{"formula": "amorphous InGaZnO4 surface with 6.9 OH groups per nm²", "case": "band of the Si-O stretch of O bonded to Ga and Si (mixed with the Ga-O stretch of O bonded to Ga and Si; one mode per cell) at the reacting site after the step O-H* + SiH3(NiPr2) → O-SiH3* + HNiPr2, 1.2 nm² cell", "xc": "GGA-PBEsol", "remark": "not checked against measurements; one small patch, and a learned potential made the glass; the product may have lower forms; rough, from few k-points", "IR band intensity per simulation cell (sum over both field directions parallel to the surface) [km/mol]": 170}
{"formula": "SiMe3(NMe2) adsorbed on amorphous Si3N4 with 4.3 F and 4.3 NH per nm²", "case": "coverage 0.86 per nm², intact", "xc": "r²SCAN+rVV10", "remark": "one small patch, and a learned potential made the glass; the surface is metastable, as it has a lower form", "shortest N-H···N hydrogen bond length, from surface H to acceptor N [Å]": 2.03, "largest Δr(Si–N) upon adsorption [Å]": 0.027, "largest Δr(C–N) upon adsorption [Å]": 0.019}
{"formula": "an O vacancy holding one H in amorphous In-W oxide (In:W = 14:1)", "xc": "DD-PBE0", "remark": "a learned potential made the glass; not checked against measurements; leaves out levels buried in the valence band; some of its traps are shallow in r2SCAN, and may ionise in a larger cell", "σ of the occupied KS defect level over sites, charge -1 [eV]": 0.41}
{"formula": "NH3* → NH2* + H* on Rh(111) at a MeCp precoverage of 1.9 nm⁻²", "case": "1.57 nm² cell", "xc": "rev-vdW-DF2", "remark": "this method missed its lab check on clean surfaces' barriers", "forward activation barrier from the adsorbed reactant [eV]": 1.28, "reverse activation barrier from the separately adsorbed products [eV]": 1.21, "saddle-point energy with respect to the gaseous reactant [eV]": 0.41}
{"formula": "Co on the Ru site at the coincidence interface between RuAl(110) and Ta-terminated TaN(0001) in the WC structure", "case": "one solute atom per 1.51 nm², matched at 6:10 surface cells, rotated by 24.7°, TaN strained by 1.6% and -0.5%", "xc": "r²SCAN", "remark": "not checked against measurements; an idealized interface, with no sites tried inside the TaN", "solute binding energy at the most stable site relative to a substitutional site in bulk RuAl, negative if bound [eV]": -0.04}
{"formula": "ZrO2:La,V (3.12 and 3.12 cat%, respectively) in the monoclinic P21/c phase", "case": "stress-free, one quasi-random Zr30LaVO64 cell", "xc": "HSE06 on r²SCAN+rVV10 geometries", "remark": "not checked against measurements", "calculated bandgap energy (counting any defect levels) [eV]": 3.2}
{"formula": "dissociation of adsorbed Si(CH3)(CHCH2) into adsorbed SiCH3 and CH2CH on Al/Cu-terminated η2-CuAl(001) (axis setting b < c < a)", "xc": "r²SCAN+rVV10//rev-vdW-DF2", "remark": "the same calculation in rev-vdW-DF2 missed its lab check", "forward activation barrier from the adsorbed reactant [eV]": 1.14}
{"formula": "vacuum-separated Hf0.5Zr0.5O2 (110) slab containing 8 cation layers and constructed from the monoclinic structure (space group P21/c)", "case": "Hf and Zr in alternate planes, with 1 HF taken up on each face per 38 Å² cell", "xc": "r²SCAN+rVV10", "remark": "not checked against measurements; sensitive to the arrangement of H", "mean bond length of F bound to 1 cation (at the face with the lower vacuum level) [Å]": 1.93, "mean Bader charge of F bound to 1 cation (at the face with the lower vacuum level) [e]": -0.73, "average bond length d_avg of O coordinated to 3 metal atoms at the surface with lower E_vac [Å]": 2.09, "mean Bader charge on O atoms coordinated by 3 cations on the lower-vacuum-level face [e]": -1.30, "avg. bond length of OH bound to 2 cations (lower-E_vac face) [Å]": 2.17, "average Bader charge of OH bonded to 2 cations on the surface with the lower vacuum level [e]": -0.69}
{"formula": "reaction MoCp2Cl2* + O* → MoCpCl2* + cyclo[CH(O)CHCHCHCH]* on Mo(110) precovered with 9.1 O per nm²", "case": "1.75 nm² cell", "xc": "harmonic transition-state theory on r²SCAN+rVV10//rev-vdW-DF2", "remark": "the same calculation in rev-vdW-DF2 missed its lab check on clean surfaces' barriers; the barrier may be far too high, as the path may not begin at the reactant's lowest pose; only an estimate, as no saddle converged; may be too fast, as any rise to the separated fragments isn't counted", "log₁₀(k_1/s⁻¹), forward step, per site with θ = 1 for each adsorbed reactant, T = 200 °C": 2.1, "log₁₀(k_1/s⁻¹), forward step, per site with θ = 1 for each adsorbed reactant, T = 300 °C": 4.0, "log₁₀(k_1/s⁻¹), forward step, per site with θ = 1 for each adsorbed reactant, T = 400 °C": 5.3}
{"formula": "pristine Si-O bond near the interface of HfO2/SiO2 on Si-lattice-strained Si0.75Ge0.25(001)", "case": "0.5 Å into the amorphous SiO2 from interface 1, the upper (001) face of Si0.75Ge0.25 against SiO2, total charge 0, reaction: Si-O + HCl → Si-Cl + H-O", "xc": "r²SCAN + harmonic transition-state theory", "remark": "one path at one site in one model; only H's modes are counted, with one too many at the saddle; no tunnelling; not checked against measurements", "KIE (k_H/k_D) of the forward reaction at 125 °C": 0.8, "KIE (k_H/k_D) of the forward reaction at 400 °C": 0.9, "reverse-rate isotope ratio, H over D, at T = 125 °C": 1.5, "reverse-rate isotope ratio, H over D, at T = 400 °C": 1.3}
{"formula": "rocksalt-structured Zn0.67Mg0.33O with substitutional La (12.5% of cation sites) and charge-compensating cation vacancies (6.25% of cation sites)", "case": "stress-free, one quasi-random Zn23Mg16La6O48 cell", "xc": "HSE06 on r²SCAN+rVV10 geometries", "remark": "the same calculation in r2SCAN+rVV10 missed its lab check", "energy relative to the wurtzite phase [meV per formula unit]": 93.8}
{"formula": "α-cristobalite SiO2(101) slab with single (Q3) silanols at a coverage of 4.9 nm⁻²", "case": "Br atom (in BrHOSb; bonded to Sb) of the adsorbed product of the step O-SbBr2* + H2O → O-SbBr(OH)* + HBr (earlier: SbBr3 binds at O-H and loses Br as HBr), coverage 0.61 per nm²", "xc": "HSE06 ΔSCF on r²SCAN+rVV10 geometries", "remark": "not checked against measurements; the product may have lower forms; less sure, as electrons probably drifted into a level that the hole pulls down", "Br 3d5/2 XPS chemical shift referenced to the Br atom bonded to Sb in the free SbBr3 molecule [eV]": -0.13}
{"formula": "Zn4SeS3", "sg": "P-43m", "case": "As interstitial (As(i)), an ordered alloy", "xc": "DD-RSH-CAM", "remark": "a lower state may be missing; the guest may have taken a host atom's site; this method missed its lab check", "(+3/+1) transition level above the valence band [eV]": 1.06, "(+3/+1) transition level below the conduction band [eV]": 2.65}
{"formula": "wurtzite gallium mononitride", "case": "Fe-Li pair (FeGa–LiGa), charge -2, spin 5/2, about Cs symmetry, nucleus: Ga with 4 N at 1.93 to 1.96 Å, 3.18 Å from the atom with the most spin, mean of 2 alike", "xc": "HSE", "C_Q(⁶⁹Ga) [MHz]": -6.50, "EFG asymmetry parameter η": 0.77, "site spin magnetisation (Voronoi-cell integration) [electrons]": 0.008, "s-projected spin magnetization within the atom's PAW sphere [electrons]": 0.002, "p-projected spin magnetization within the atom's PAW sphere [electrons]": 0.004, "N_d↑ − N_d↓ in the atom's PAW sphere [electrons]": 0.003}
{"formula": "amorphous In-Ga-Zn oxide (In:Ga:Zn = 4:1:1)", "case": "In atom (bonded to 6 O at 2.13 to 2.30 Å), defect-free, quenched sample 7", "xc": "HSE06 on r²SCAN geometries", "remark": "such values missed their lab check, which had only other elements; a learned potential made the glass", "¹¹⁵In nuclear quadrupole coupling constant (C_Q) [MHz]": 151}
{"formula": "single W adatom on W(110) with 25% of the surface-layer atoms replaced by Ir", "xc": "r²SCAN+rVV10", "remark": "the added element's arrangement is assumed", "adatom–surface-atom exchange energy [eV]": -1.067}
{"formula": "Ru", "sg": "P63/mmc", "case": "in shear on (11-22) along [-1-123], other stresses relaxed", "xc": "r²SCAN", "remark": "past the first instability in r2SCAN", "effective elastic constant of the slowest sound wave at shear strain γ = 10.5% [GPa]": 101.1, "effective elastic constant of the slowest sound wave at shear strain γ = 14% [GPa]": 27.5}
{"formula": "wurtzite CdSe, space group P6₃mc (No. 186), doped with Cl at 2.78% of the Se sites (4.9×10^20 cm^-3)", "case": "periodic array of neutral dopants, at the undoped r2SCAN+rVV10 lattice, no spin-orbit coupling", "xc": "r²SCAN", "remark": "not checked against measurements", "v_doped/v_undoped (band velocity at the Fermi surface, supercell folding corrected)": 0.98, "Bloch character of the unfolded band at the Fermi energy [%]": 96, "contribution of chlorine orbitals to the band on the Fermi surface (FS) [%]": 1.6, "band weight on replaced host atom (undoped, at FS) [%]": 1.5}
{"formula": "product complex of the gas-phase ligand exchange TiCpCl3 + AlH3 → TiHCl3 + AlH2Cp", "case": "singlet", "xc": "PW6B95-D3(BJ)//ωB97X-D3(BJ)", "remark": "not checked against measurements", "H_rel (298 K, separated reactants as zero) [kJ/mol]": -3.9}
{"formula": "TiSi2", "sg": "Fddd", "case": "interstitial I, most stable site, I takes a site of Si and pushes that atom out, I next to 5 Ti and 10 Si, host Si displaced off the lattice sites, I taken from I2 gas", "xc": "PBEsol on rescaled r²SCAN geometries", "remark": "not checked against measurements; the small cell strains the interstitial, raising its energy", "dissolution energy neglecting zero-point vibrations [eV]": 4.46, "zero-point-corrected dissolution energy (zero-point term from r²SCAN) [eV]": 4.49}
{"formula": "monoclinic hafnium(IV) oxide", "sg": "P2_1/c", "case": "Sn-O pair (Sn(Hf)–O(i)), charge +1, spin 1/2, about C1 symmetry, nucleus: O with 3 Hf at 2.07 to 2.13 Å and 1 O at 2.18 Å, 2.18 Å from the atom with the most spin", "xc": "PBEsol on HSE06 geometries", "¹⁷O Fermi contact term [MHz]": -23.6, "axial component of the ¹⁷O hyperfine tensor, (A∥ − A_iso)/2 [MHz]": -34.2, "e²qQ/h for ¹⁷O [MHz]": -2.30, "site spin magnetisation (Voronoi-cell integration) [electrons]": 0.214}
{"formula": "zinc-blende aluminum monophosphide", "case": "Ni interstitial (Ni(i)), neutral, 1e20 defects/cm³", "xc": "r²SCAN + T-matrix and Boltzmann transport", "remark": "this method missed its lab check; rough, as an atom is too loosely held to be harmonic", "mode-averaged phonon-defect scattering rate at ν = 1 THz [ns⁻¹]": 1.1, "mode-averaged phonon-defect scattering rate at ν = 1.5 THz [ns⁻¹]": 170, "mode-averaged phonon-defect scattering rate at ν = 2 THz [ns⁻¹]": 4.8, "mode-averaged phonon-defect scattering rate at ν = 3 THz [ns⁻¹]": 11, "mode-averaged phonon-defect scattering rate at ν = 4 THz [ns⁻¹]": 57, "mode-averaged phonon-defect scattering rate at ν = 6 THz [ns⁻¹]": 38}
{"formula": "4H-carborundum", "sg": "P6_3mc", "case": "P incorporated on the Si sublattice neighboring vanadium incorporated on the Si sublattice, 4H polytype, charge +1, C1 symmetry, local vibrational mode: the only one, mostly of atoms other than the defect's P, in a phonon gap", "xc": "r²SCAN", "fraction of the mode's kinetic energy on a C atom 1.79 Å from the defect's P atom": 0.54, "kinetic energy fraction of the mode localized on a V atom near the defect": 0.05, "fraction of the mode's kinetic energy on a C atom 1.81 Å from the defect's P atom": 0.04}
{"formula": "Si0.5Ge0.5(100)-(2×1), with one H on each dimer atom", "case": "etch step (*Ge)2(*SiH)Ge• + Br2(g) → (*Ge)2(*SiH)GeBr + Br(g) (the dangling bond taking Br from Br2), 1.22 nm² cell", "xc": "rev-vdW-DF2//r²SCAN+rVV10", "remark": "not checked against measurements; one random arrangement of the alloy; other bonds change too; the by-product is still bonded", "desorption energy E_des of the volatile product [eV]": 1.30}
{"formula": "pristine TiN (100) facet", "case": "C atom (bonded to 3 H and C; one of 4 alike) of intact adsorbed Hf(NEtMe)4, coverage 0.56 per nm²", "xc": "PBEsol ΔSCF on r²SCAN+rVV10 geometries", "remark": "its lab check passed, but had no case like this; the hole is probably overscreened in this small cell; a charge-transfer final state, so the main line may lie higher", "C 1s core-level binding energy relative to E_F (calibrated against one experimental peak) [eV]": 286.17}
{"formula": "wurtzite aluminium nitride", "sg": "P6_3mc", "case": "Ca-vacancy pair (CaAl–VAl), net spin 1 μB at charge +1 and 0 μB at charge 0", "xc": "HSE", "remark": "the same atoms are lower as another defect; such values missed their lab check", "emission linewidth at 0 K for electron capture by the +1 charge state [eV]": 0.55, "free-to-bound emission linewidth at 0 K (hole capture in charge state 0) [eV]": 0.43}
{"formula": "the gas-phase protolysis RuOF4 + HN(CH3)2 → RuO(N(CH3)2)F3 + HF", "xc": "PBE0-D3(BJ)//ωB97X-D3(BJ)", "remark": "the same calculation in ωB97M-V missed its lab check on activation energies", "Δ‡H at 298 K (singlet PES, referenced to separated reactants) [kJ/mol]": -64.7}
{"formula": "substitutional indium (In_Hf) near the interface in an amorphous HfO2-on-InGa3Zn2O8 stack, both layers amorphous", "case": "1.4 Å into the amorphous HfO2 from interface 2, at a site bonded to 6 O", "xc": "r²SCAN", "remark": "one site in one model; a metastable level in HSE06; the glass itself may hold the carrier; the same calculation in HSE06 missed its lab check", "Fermi level above the amorphous InGa3Zn2O8 VBM at which charge states 0 and -1 have equal formation energy [eV]": 0.19}
{"formula": "third transition state in the aqueous oxidation of the Si-As bond of SiH2(OH)-AsH2 (a cluster model of arsenic-doped silicon) by H2O2 with HCl", "case": "3 further explicit waters, etchant at 1 mol/L, its parts already together, multistep oxidation; at this point: As-O forms, Si-As breaks, O-O breaks and H transfer", "xc": "ωB97M-V/SMD//B3LYP-D4", "Wiberg bond order (WBO) of the silicon–arsenic bond to the leaving group": 0.75, "intrinsic atomic orbital partial charge on the central silicon atom [e]": 1.04, "intrinsic atomic orbital (IAO) charge of the departing arsenic [e]": -0.16}
{"formula": "RuAl(110) surface carrying 1.0 F atoms per nm² on its terrace", "case": "etch step *RuF + *F → RuF2(g) (the Ru is an adatom, and takes F from the terrace), 1.00 nm² cell", "xc": "RPBE//r²SCAN+rVV10", "remark": "not checked against measurements; its electronic state is in doubt; r2SCAN+rVV10's magnetism here may be an artefact; the product is barely a minimum", "reaction energy to the adsorbed products, before desorption [eV]": 0.70}
{"formula": "reaction Si3H8* → SiH3SiH2* + SiH3* on Si-terminated TaSi2(10-12) whose surface already holds 7.9 CH3 per nm²", "case": "1.53 nm² cell", "xc": "optB88-vdW//rev-vdW-DF2", "remark": "the same calculation in rev-vdW-DF2 missed its lab check on clean surfaces' barriers; the surface itself rearranges; the layer rearranges into a higher form than its reference, and a lower one may exist; an adsorbed state may be short-lived; the layer has a lower arrangement that the search missed; counts from the reactant's rearranged layer; the top may be too high, as its layer is in a higher form than the reactant's; further bonds break past the saddle", "reverse activation barrier from the separately adsorbed products [eV]": 1.92}
{"formula": "Pt(111) (clean surface)", "case": "C atom (in C12H9Co2O6; bonded to O and Co, and to Pt of the surface; one of 4 alike) of reacted dicobalt hexacarbonyl tert-butylacetylene (split into C12H9Co2O6 (on Pt) and H (on Pt)), coverage 0.94 per nm²", "xc": "r²SCAN on r²SCAN+rVV10 geometries", "remark": "other products may be lower", "net Bader charge of the carbon atom in the ground state [e]": 0.93, "final-state Bader charge of C, including the core-hole charge [e]": 0.25, "adsorbate's uptake of Bader electrons in response to core ionisation (overstates the charge transfer)": 1.05, "range of initial-state C 1s core-level shifts among like atoms (max − min) [eV]": 0.05}